Simulation summary

formula, symmetry, case, method, net spin moment of the cell [μB], largest spin moment on one atom [μB]
delafossite AlCuO2, R-3m, "substitutional lead impurity at the aluminum site, 1 of 13 replaced", r2SCAN+rVV10, 1, 0.188
hexagonal CdTe, -, "substitutional cobalt impurity at the cadmium site, 1 of 18 replaced", r²SCAN, 2.992, 2.384
Cu2LiSe4Ta, P-42m, "substitutional tungsten impurity at the tantalum site, 1 of 4 replaced", MS1, 1, 0.603
Bi2S2Se, -, "substitutional arsenic impurity at the selenium site in a sheet, 1 of 7 replaced", rMS-RPBEl, 1, 0.177